Simulation summary

Calculations on Ag on Nb's site in ferroelectric LiNbO3 (R3c) with HSE06 yield an emission FWHM at 300 K for electron capture in charge state -2 of 0.70 eV.
Calculations on the vacancy–hydrogen complex (V(Hf)–H(i)) in baddeleyite-type HfO2 (net spin 0 μB at charge +1 and 1 μB at charge 0, in a metastable form at charge +1) with HSE06 (remark: may be a broken-symmetry spin state; the host also self-traps holes; such energies were too low in their lab check) yield a vertical photoionisation energy for hole release from charge state +1 of 1.34 eV.
With rev-vdW-DF2, we obtain for atomic oxygen adsorbed on the Si-terminated (112) surface of tetragonal WSi2 with 16.9 preadsorbed silicon atoms per nm² (1.24 nm² cell) (remark: the surface itself rearranges; the layer rearranges into a lower form than its reference; the layer has a lower arrangement that the search missed) a net charge of the adsorbed species by Bader analysis of -1.62 e, a work function change upon adsorption, ΔΦ of 0.09 eV and an ω_max of the adsorbate (harmonic) of 633 cm-1.
With PBEsol ΔSCF on HSE06 geometries, we obtain for a C atom (bonded to 3 Si at 1.77 to 1.78 Å; 2.1 Å from the defect's centre; 2.0 Å into the 4H-SiC from the interface) at a Si vacancy (charge -3; spin moment 1 μB; 3.8 Å into the 4H-SiC from the interface) in a stack of SiO2 on a 4H-SiC(11-20) substrate (remark: atoms' shifts narrowly missed their lab check; one small model of the interface) an initial-state contribution to the C 1s core-level shift relative to the same atom without the defect of -2.80 eV and a final-state component of the C 1s CLS vs. the same atom in the defect-free cell of -0.12 eV.
With binary-encounter-Bethe (BEB) theory on G0W0 levels//ωB97X-D3(BJ), we obtain for gaseous AlCl3(NCMe) (name: (acetonitrile)trichloroaluminium) (remark: not checked against measurements) a k_ion (Maxwellian electrons, kBT = 2 eV) of 4.1e-16 m³/s, a k_ion (Maxwellian electrons, kBT = 3 eV) of 3.8e-15 m³/s, a k_ion (Maxwellian electrons, kBT = 5 eV) of 2.6e-14 m³/s and a k_ion (Maxwellian electrons, kBT = 10 eV) of 1.4e-13 m³/s.
With rev-vdW-DF2, we obtain for Ni(CH3)Cl adsorbed on Al-terminated NiAl(100) a net charge of the adsorbed species by Bader analysis of -2.46 e, a change in work function due to adsorption of one adsorbate per 1.0 nm² of 0.16 eV and an ω_max of the adsorbate (harmonic) of 3006 cm-1.
With PBEsol on r2SCAN geometries, we obtain for an Li atom occupying an Ta site in amorphous Ta40W35Si25 (mean over sites) (remark: not checked against measurements; a learned potential made the glass; only 2 sites gave a value; sites were chosen for an easy hop of the host's atom) a dopant–vacancy pair binding energy, adjacent Ta vacancy, positive if attractive of 0.20 eV, an Em (hop into adjacent Ta vacancy) of 0.20 eV and a vacancy-hop activation energy relative to Ta self-diffusion (migration barrier difference minus binding energy) of -0.88 eV.
Calculations on single-layer PtSe2 stacked on polar single-layer CuBiP2S6 (√3×√3 on 1×1 cells, rotated by 30°, the polar layer strained to fit, as the polar layer's dipole switches from away from PtSe2 to toward it) with rev-vdW-DF2 (remark: not checked against measurements) yield a change in the electrostatic potential step ΔV (vacuum above minus vacuum below) of 0.632 V and an atom-averaged electrostatic potential shift, PtSe2 minus polar layer of 0.400 V.
Calculations on the reaction Si2H6* → 2 SiH3* on Si-terminated tetragonal MoSi2(112) precovered with 5.6 I per nm² (1.24 nm² cell) with RPBE//rev-vdW-DF2 (remark: the barrier may be far too high, as the path may not begin at the reactant's lowest pose; the surface itself rearranges; the layer rearranges into a higher form than its reference, and a lower one may exist; the search may have missed a lower arrangement of the layer) yield a transition-state level on the energy profile, with the gas-phase reactant as zero of 3.16 eV and a transition-state destabilisation relative to the clean surface, both energies referenced to the gas (positive = less stable) of 2.22 eV.
Calculations on yttrium replacing indium (YIn) in bixbyite In2O3 (on the In site with 6 O neighbours at a mean 2.19 Å, net spin 1 μB at charge +1 and 0 μB at charge 0) with HSE06 (remark: from an extrapolated curve; such values missed their lab check) yield a relaxation energy in charge state +1, from the equilibrium geometry of charge state 0 of 0.82 eV and a Huang-Rhys parameter for charge state +1, from the relaxed geometry of charge state 0 of 28.
Calculations on an O atom (bonded to 4 In; 3.19 Å from the defect) at an O vacancy holding one H (charge -1; as H on metal; the missing O was bonded to 4 In; nearest metals In at 1.7 Å, In at 2.3 Å, In at 2.4 Å, In at 2.7 Å and In at 3.2 Å) in amorphous oxide of In and Ga in the atomic ratio 3:1 with r2SCAN (remark: not checked against measurements; a learned potential made the glass; it may ionize in a larger cell; metals trap two of the electrons, and in HSE06 such forms are almost never as stable as charge +1; without the cell's charged background, about 0.2 eV higher per unit of positive charge; with the core hole its sign may differ) yield an initial-state chemical shift of the O 1s binding energy from its mean in the defect-free film of 0.06 eV and an O 1s binding energy shift in the initial-state approximation, relative to the same atom without the defect of 0.06 eV.
Calculations on a Mg monomer at a close-packed step on Nb(110) with transition-state theory on PBEsol (remark: the same calculation in r2SCAN+rVV10 missed its lab check on barriers; the prefactor is assumed, and may be tenfold off) yield a push-out rate per path for descending the step at 25 °C of 4.8e-07 s⁻¹, a push-out rate per path for descending the step at 100 °C of 0.0026 s⁻¹, a push-out rate per path for descending the step at 250 °C of 45 s⁻¹ and a push-out rate per path for descending the step at 400 °C of 10000 s⁻¹.
Calculations on the reaction O-H* + WF6 → O-WF5* + HF (first ligand exchange) on GaN(0001):OH/H2O (3:1 over the surface Ga atoms) (1.05 nm² cell) with transition-state theory on ωB97M-V//r2SCAN+rVV10 (remark: r2SCAN+rVV10 missed its lab check on barriers; a higher saddle may lie on the way; other bonds change too; the polar slab has an unscreened field) yield a log10(rate/s⁻¹) per free site from the gas at 1 Torr, 400 °C of 3.9, a log₁₀ of the first-order rate constant for reaction from the adsorbed state, in s⁻¹, at 100 °C of 1.0, a log₁₀ of the first-order rate constant for reaction from the adsorbed state, in s⁻¹, at 200 °C of 3.8, a log₁₀ of the first-order rate constant for reaction from the adsorbed state, in s⁻¹, at 300 °C of 5.6 and a log₁₀ of the first-order rate constant for reaction from the adsorbed state, in s⁻¹, at 400 °C of 6.8.
With ωB97M-V//ωB97X-D3(BJ), we obtain for ZrClI3 + HI → ZrI4 + HCl (gas-phase protonolysis) a ratio of the Eckart tunneling-corrected to the uncorrected rate constant for the highest TS at 100 °C of 1.2, a ratio of the Eckart tunneling-corrected to the uncorrected rate constant for the highest TS at 200 °C of 1.1, a ratio of the Eckart tunneling-corrected to the uncorrected rate constant for the highest TS at 300 °C of 1.1 and a ratio of the Eckart tunneling-corrected to the uncorrected rate constant for the highest TS at 400 °C of 1.1.
With r2SCAN-D4//ωB97X-D3(BJ), we obtain for the gas-phase protolysis WClF5 + HCl → WCl2F4 + HF (remark: the same calculation in ωB97M-V missed its lab check on activation energies) a singlet TS enthalpy relative to isolated reactants (T = 298 K) of 89.8 kJ/mol.
With r2SCAN with semicore states, we obtain for an O atom (bonded to 3 Ga at 1.82 to 1.89 Å) in amorphous Ga2O3 (defect-free, quenched sample 7) (remark: such values missed their lab check; a learned potential made the glass) a ¹⁷O NMR quadrupolar coupling parameter C_Q of 5.49 MHz.
With transition-state theory on RPBE//r2SCAN+rVV10, we obtain for the reaction O-BCl(OH)* + H2O → O-B(OH)2* + HCl (co-reactant's ligand exchange; following O-H* + BCl3 → O-BCl2* + HCl and then O-BCl2* + H2O → O-BCl(OH)* + HCl; the grafted B is bonded to one O of the surface) on (101)-oriented alpha-cristobalite SiO2 with a silanol number of 4.9 OH/nm2 (all single silanols) (1.63 nm² cell) (remark: r2SCAN+rVV10 missed its lab check on barriers) a log10 of the first-order rate constant in s⁻¹ for barrier crossing from the adsorbed state at 300 °C of 7.9 and a log10 of the first-order rate constant in s⁻¹ for barrier crossing from the adsorbed state at 400 °C of 8.6.
With LAK on r2SCAN geometries, we obtain for an O atom (bonded to 2 Ga and 1 Zn; to 3 Ga and 1 Zn without the defect; 1.68 Å from the defect) at an O vacancy with two H 2.2 and 4.7 Å away (charge +2; as one H on metal and a hydroxyl; the missing O was bonded to 2 In, 1 Ga and 1 Zn; the metals nearest to the vacant site are Zn at 2.0 Å, Ga at 2.1 Å, In at 2.5 Å, In at 2.9 Å and Ga at 3.2 Å) in a-InGaZnO (In:Ga:Zn = 1:2:1) (remark: such values missed their lab check; a learned potential made the glass) a ¹⁷O NMR quadrupolar coupling parameter C_Q of 5.49 MHz.
With harmonic transition-state theory on rev-vdW-DF2, we obtain for the reaction CH3NCH2* → CH2NCH2* + H* on Pt(111) (remark: this method missed its lab check on barriers) a log10 of the rate constant of the forward reaction in s⁻¹ at 200 °C of 6.7, a log10 of the rate constant of the forward reaction in s⁻¹ at 300 °C of 7.9, a log10 of the rate constant of the forward reaction in s⁻¹ at 400 °C of 8.7, a log10 of the site-normalized backward rate constant in s⁻¹ at unit coverages, 300 °C of 6.7 and a log10 of the reactive sticking probability at 300 °C of 0.0.
With r2SCAN, we obtain for an ordered substitutional alloy with Si occupying 1/16 of the W sites in W (Im-3m, no. 229) (neutral W15Si cell of symmetry Pm-3m, in tension along [100], other stresses relaxed) a lateral strain ε_lat parallel to [010] at 1% axial extension of -0.3 %, a lateral strain ε_lat parallel to [010] at 2.5% axial extension of -0.7 %, a lateral strain ε_lat parallel to [010] at 5% axial extension of -1.4 %, a lateral strain ε_lat parallel to [010] at 7.5% axial extension of -2.2 %, a lateral strain ε_lat parallel to [010] at 10% axial extension of -3.0 % and a lateral strain ε_lat parallel to [010] at 12.5% axial extension of -3.9 %.
Calculations on the etch step (*Si)2(*SiBr)SiBr + NH3(g) → (*Si)2(*SiBr)Si(NH2) + HBr(g) (NH3 replacing Br) on Si(100)-(2×1):Br with one Br per dimer atom (1.18 nm² cell) with r2SCAN+rVV10 yield a Δμ per cell along the outward normal (final minus initial surface, any gaseous product removed) of 0.13 e Å.
Calculations on a Ga atom (neighbours O at 1.90, 1.91, 1.98 and 1.98 Å; H at 1.59 Å; nearest metal Ga at 2.89 Å; 1.59 Å from the defect) at interstitial H (charge -1; as H on metal; nearest metals Ga at 1.6 Å, Ga at 2.5 Å, Zn at 2.6 Å, Ga at 2.9 Å and Ga at 3.1 Å) in amorphous oxide of Ga and Zn in the atomic ratio 2:1 with HSE06 on r2SCAN geometries (remark: such values missed their lab check; a learned potential made the glass; usually not the lowest form at this charge) yield a gallium-71 quadrupolar coupling C_Q of -22.6 MHz and an electric-field-gradient (EFG) asymmetry η of 0.59.
With PBEsol, we obtain for a 2-atom Re cluster on monolayer 1T-PtSe2 (unreacted with the surface) (remark: the same calculation in r2SCAN+rVV10 missed its lab check; rests on an intact structure that is metastable against reacting with the surface) a heaped or upright minus flat-lying energy difference of -0.12 eV.
With LDA, we obtain for an antiparallel bilayer of GaSe-type InS on ZrSe2 in AbC CbbC stacking (sites lettered from the bottom, anions in capitals, strained to a common lattice) (remark: not checked against measurements) an energy relative to AbC AccA stacking of 72.89 meV per unit cell, a vdW gap d_vdW (atomic plane to atomic plane) of 3.503 Å and an electrostatic potential jump from the vacuum below to the vacuum above of 135.6 mV.
With r2SCAN, we obtain for an O atom (bonded to 2 In, 1 Ga and 1 Zn; to 2 In and 1 Ga without the defect; 3.30 Å from the defect) at an O vacancy holding two H (charge +2; as one H on metal and a hydroxyl; the missing O was bonded to 2 Ga and 1 Zn; nearest metals Ga at 1.9 Å, Ga at 2.2 Å, Zn at 2.6 Å, Ga at 3.0 Å and Ga at 3.6 Å) in amorphous In-Ga-Zn oxide (In:Ga:Zn = 1:4:1) (remark: not checked against measurements; a learned potential made the glass; without the cell's charged background, about 0.2 eV higher per unit of positive charge; with the core hole its sign may differ) an initial-state chemical shift of the O 1s binding energy from its mean in the defect-free film of 0.24 eV and an O 1s binding energy shift in the initial-state approximation, relative to the same atom without the defect of 0.36 eV.
Calculations on a single H adatom on bare CoSi2(111), ending in a Si-Co-Si trilayer with transition-state theory on rev-vdW-DF2 with r2SCAN+rVV10's prefactor (remark: the same calculation in r2SCAN+rVV10 missed its lab check on barriers) yield a per-path rate constant for hopping in the lowest-barrier direction at 25 °C of 50000 s⁻¹, a per-path rate constant for hopping in the lowest-barrier direction at 100 °C of 2.6e+06 s⁻¹, a per-path rate constant for hopping in the lowest-barrier direction at 250 °C of 2.4e+08 s⁻¹ and a per-path rate constant for hopping in the lowest-barrier direction at 400 °C of 3e+09 s⁻¹.
Calculations on CH4 adsorbed on Al/Co-terminated CoAl(110) precovered with 6.6 Al(CH3) per nm² (0.91 nm² cell) with RPBE//rev-vdW-DF2 (remark: the same calculation in rev-vdW-DF2 missed its lab check on clean surfaces) yield a ΔE_ads (negative for stable adsorption) of 0.04 eV and a weakening of adsorption relative to the clean surface (positive if weaker) of -0.01 eV.
With r2SCAN, we obtain for InGaZnO4:Ge (R3m, 11.1% substitution on the Zn site, [Ge] = 1.4×10²¹ cm⁻³) (crystal with Ga and Zn in separate layers, periodic array of neutral dopants, at the undoped r2SCAN lattice, site symmetry m, no spin-orbit coupling) (remark: not checked against measurements) a number of conduction electrons per impurity atom of 2.
Calculations on an N atom (bonded to C and W, and to Cu of the surface) of intact adsorbed W(NtBu)2(NMe2)2 on clean Cu(111) (coverage 0.67 per nm²) with PBEsol ΔSCF on r2SCAN+rVV10 geometries (remark: not checked against measurements) yield a core-level N 1s binding-energy shift (relative to N bonded to C and W in gaseous W(NtBu)2(NMe2)2, after adding the adsorbate-free surface's work function) of 0.41 eV.
With r2SCAN+rVV10, we obtain for an m-Hf0.5Zr0.5O2 (110) slab in vacuum (P21/c, 8 cation layers) (Hf and Zr in alternate planes, with 1 × (3 O replaced by 2 N) on each face per 38 Å² cell) (remark: not checked against measurements) a mean d(N–cation) of interior N with 4 cation neighbours of 2.14 Å and a mean Bader partial charge of 4-fold cation-coordinated N in the film interior of -1.69 e.
With LAK on r2SCAN geometries, we obtain for an O atom (neighbours Ga at 1.84 Å (which has 4 O), Zn at 2.04 Å (5 O), In at 2.15 Å (5 O), In at 2.50 Å (5 O); 2.38 Å from the defect) at an O vacancy with one H 4.3 Å away (charge +1; as H on metal; the missing O was bonded to 3 Ga and 1 Zn; the metals nearest to the vacant site are Ga at 2.1 Å, Zn at 2.2 Å, Ga at 2.4 Å, Ga at 2.5 Å and Ga at 3.1 Å) in low-density amorphous InGaZnO4 (5.53 g/cm³) (remark: such values missed their lab check; a learned potential made the glass; the structure isn't a minimum in HSE06) a ¹⁷O NMR quadrupolar coupling parameter C_Q of 3.36 MHz and an electric-field-gradient (EFG) asymmetry η of 0.68.
With HSE06-D3(BJ)//r2SCAN+rVV10, we obtain for the etch step *TiF3 + HF(g) → *TiF3-F + H (on 1 O), where F is shared with Ti, Sr and Sr (HF splitting its H-F bond; once the site has reacted with 3 HF) on pristine TiO2-terminated (001) facet of SrTiO3 in its tetragonal phase (1.21 nm² cell) (remark: not checked against measurements; other bonds change too; the product isn't quite the equation's) a reaction energy relative to the separated reactants of -1.51 eV.